Simulation summary

| compound | space group | system | functional | remark | result |
|---|---|---|---|---|---|
| model native oxide of W: a-WO₃, 4.1 OH nm⁻² | - | reaction O-H* + SiMe3(NMe2) → O-SiMe3* + HNMe2 (SiMe3(NMe2) = (dimethylamino)trimethylsilane), 1.46 nm² surface unit cell | rev-vdW-DF2//r2SCAN+rVV10 | not checked against measurements; one patch of a glass that a learned potential made | reaction energy with the products still adsorbed, referenced to the separated reactants -0.73 eV; reaction energy from the separated reactants to the separated products -0.67 eV; E_des of the gaseous product 0.05 eV |
| Al1 N2 Ti1 | I4₁/amd | alloy with an ordered atomic arrangement | r2SCAN | - | formation energy -1.56 eV atom⁻¹ |
| bare TiN(100) surface | - | ordered monolayer of the phosphonic acid C2H7O3P (R-PO(OH)2 → RPO3H* + ½ H2, R = ethyl), packing density 3.2 molecules/nm², 2 per supercell | optB88-vdW on rev-vdW-DF2 geometries | this kind of calculation missed its lab check; such changes were mostly too negative; noisy by about 0.05 eV | coating-induced work function change 0.38 eV |
| a-InGaZnO (In:Ga:Zn = 4:2:3) | - | O atom (bonded to 1 In, 1 Ga and 1 Zn at 1.80 to 2.05 Å), defect-free, melt-quenched sample 5 | r2SCAN with semicore states | such values missed their lab check; a learned potential made the glass | ¹⁷O quadrupole coupling C_Q (eQV_zz/h) 3.42 MHz |
| the reaction Ta(CH3O)5* → Ta(CH3O)4* + CH3O* on Al-terminated Al3Ta(110) precovered with 17.2 Al per nm² | - | 1.86 nm² cell | harmonic transition-state theory on RPBE//rev-vdW-DF2 | the barrier may be too high, as the path starts above the reactants' lowest state; may be too fast, as any rise to the separated fragments isn't counted | log10 of the forward rate constant in s⁻¹ at 200 °C -1.2; log10 of the forward rate constant in s⁻¹ at 300 °C 0.9; log10 of the forward rate constant in s⁻¹ at 400 °C 2.4; reactive sticking coefficient at 300 °C (log10) -19.5 |
| gas-phase dissociation MoCp2F2⁻ (rearranged) → MoCp2F + F⁻ | - | - | ωB97M-V//ωB97X-D3(BJ) | not checked against measurements | 0 K dissociation energy 1.70 eV |
| bilayer of H-WSTe (S-W-Te from the bottom) on WSe2 in AbA AbA stacking | - | stacking sequence read from the bottom up, capital letters denote anions, lattice-matched by strain | r2SCAN+rVV10 | not checked against measurements | energy measured from that of the AbA BcB registry 78.71 meV per unit cell; vertical distance between the nearest atomic planes of adjacent layers 3.780 Å; electrostatic potential jump from the vacuum below to the vacuum above 1418.7 mV |
| MoCl₄···SiCl₂ reactant complex on the gas-phase insertion pathway to Mo(SiCl₃)Cl₃ | - | in the S = 1 spin state | r2SCAN-D4//ωB97X-D3(BJ) | not checked against measurements | enthalpy relative to the separated reactants at 298 K -35.2 kJ/mol |
| β-Si₃N₄(0001) surface terminated with 6.0 NH₂ and 6.0 NH per nm² | - | band of the rock of NH2 bonded to Si (3 modes per cell) at the reacting site after the step N-H* + Hf(MeCp)2Me(OMe) → N-Hf(MeCp)2(OMe)* + CH4, 1.5 nm² supercell | PBEsol | not checked against measurements; the product may have lower forms | out-of-plane IR intensity per cell 10 km/mol |
| H_i in a-In-Ga-Zn-O (In:Ga:Zn = 1:1:2) | - | structure 3, 162 atoms per cell, EF = EC, μ = ½E(H₂) | r2SCAN | a learned potential made the glass; not checked against measurements | minimum formation energy among the sites for charge +1 -1.13 eV; formation energy at the most stable site in charge state -1 (hydride only at charge -1) 1.10 eV |
| perovskite SrTiO₃ supercell of 4 formula units with 1 Ti replaced by Mg and another 1 by W | - | most favorable arrangement found, cell and ions relaxed, space group P1̄, referred to pseudo-cubic axes a ≤ b ≤ c | LDA | the same calculation in r2SCAN+rVV10 missed its lab check; omits the quantum motion that keeps real SrTiO3 non-polar | soft TO mode frequency for E ∥ a 82 cm⁻¹; wavenumber of the soft transverse optical phonon polarised along b 82 cm⁻¹; c-axis soft-mode frequency 101 cm⁻¹; a-axis soft-mode contribution normalized to the a-axis ionic dielectric constant 0.24; soft-mode fraction of the ionic dielectric tensor component ε_ion,bb 0.15; fraction of the c-axis ionic permittivity due to the soft mode 0.69 |
| a-InGaZnO (In:Ga:Zn = 3:1:2) | - | In atom (bonded to 5 O at 2.06 to 2.37 Å), defect-free, melt-quenched sample 5 | HSE06 on r2SCAN geometries | such values missed their lab check, which had only other elements; a learned potential made the glass | ¹¹⁵In nuclear quadrupole coupling constant (C_Q) -180 MHz |
| aqueous cleavage of the Si-H bond of Si(NH2)3-H (a cluster model of hydrogen-rich nitride or polysilazane) by water | - | associative pathway in pure water, 3 extra explicit H2O | ωB97M-V/C-PCM//B3LYP-D4 | this method missed its lab check; probably overstates the barrier, as another protonated group would leave first | Gibbs energy of activation at 25 °C taken as the largest increase from the reactants or any preceding minimum on or off the reaction path 83.9 kJ/mol; log₁₀(k_TST/s⁻¹) per bond (pure H₂O, 25 °C) -1.9 |
| AuCu3-type YPd₃ | - | crystal structure from r2SCAN | r2SCAN + Boltzmann transport with a constant relaxation time | this method missed its lab check on Hall coefficients for a constant mean free path | ordinary RH (295 K, B → 0) 0.831 ×10⁻¹⁰ m³/C |
| Ta | Im3̄m | vacancy-mediated Ta self-diffusion, matrix self-diffusion | r2SCAN | not checked against measurements | migration barrier in all three dimensions 0.79 eV |
| aqueous-phase [PtCl₂(H₂O)₂] | - | square-planar geometry, singlet state | ωB97M-V/SMD//B3LYP-D4 with no outer waters | - | HOMO energy -9.255 eV; LUMO level (possibly a diffuse orbital) 0.115 eV; solvation energy ΔE_solv in implicit solvent -125.5 kJ/mol; dipole moment 12.67 D |
| H/Si(100)-(2×1) at 1 ML coverage (one H on each dimerized Si) | - | band of the wag of CH2 bonded to C and Si (mixed with the rock of CH3 bonded to C; one mode per cell) at the reacting site after the step Si-H* + Si(nPr)Cl3 → Si-Si(nPr)Cl2* + HCl, 1.2 nm² supercell | PBEsol | the product may have lower forms | harmonic vibrational wavenumber ν̃ 1155 cm⁻¹ |
| Ce-substituted Pca2₁ ZrO₂, 9.38% of cation sites | - | unstressed, disorder represented by a single Zr₂₉Ce₃O₆₄ quasirandom cell | LDA | - | average low-frequency dielectric constant at constant strain 27.0; static dielectric constant for E ∥ a (long axis), clamped cell 22.7; strain-clamped static dielectric constant εbb 28.4; εc at fixed strain (static, polar axis) 29.9 |
| indium zinc oxide (amorphous, 1 In per 2 Zn) | - | O atom (bonded to 1 In and 2 Zn at 1.90 to 2.03 Å), defect-free, melt-quenched sample 2 | r2SCAN | such values missed their lab check; a learned potential made the glass | ¹⁷O quadrupole coupling C_Q (eQV_zz/h) 4.17 MHz; EFG asymmetry parameter η 0.78 |
| Al₂O₃ (amorphous) | - | reaction Al-O + CH3OH → Al-OCH3 + H-O of one molecule with one Al-O bond, for a single typical 1.81 Å bond, target Al 4-fold coordinated by O, leaving O 4-fold by Al at 105°, 106° and 109° to the bond | r2SCAN+rVV10 | barely checked against measurements; a learned potential made the glass; other bonds change too; probably about 0.2 eV too low, to judge by coupled cluster on molecules; the search is unsure in glasses with a metal; includes a lasting rearrangement of the glass; a higher saddle may lie on the way | transition-state energy relative to the gas-phase molecule and pristine glass 5.05 eV |
| gas-phase dissociation TeEtF → TeF + C2H5 | - | - | ωB97M-V//ωB97X-D3(BJ) | not checked against measurements | energy required to break the bond at T = 0 K 2.21 eV |
| adsorbed WBr₅ on Si-terminated tetragonal WSi₂(112) | - | - | rev-vdW-DF2 | - | smallest bond length between W of the adsorbate and Si of the surface 2.48 Å; minimum W(ads)-W(surf) bond distance 3.27 Å; smallest bond length between Br of the adsorbate and Si of the surface 2.36 Å; maximum W–Br bond distance in the adsorbate 2.77 Å |
| hydrogen transfer from adsorbed CNH₂ to the N-terminated ε-TaN(101̄1) surface to form adsorbed CNH | - | - | optB88-vdW//rev-vdW-DF2 | not checked against measurements | ΔE of reaction with adsorbates at infinite separation -0.80 eV |
| bare (110) face of molybdenum | - | (diisopropylamino)silane adsorbed on a full inhibitor layer of butanethiol (bound by BuSH → C4H9S* + ½ H2; 5.9 per nm²), less one molecule per cell,, 1.54 nm² surface unit cell | transition-state theory on optB88-vdW//r2SCAN+rVV10 | not checked against measurements; with estimated vibrations | decadic logarithm of the molecular desorption rate constant in s⁻¹ at 150 °C 11.2; decadic logarithm of the molecular desorption rate constant in s⁻¹ at 250 °C 12.4 |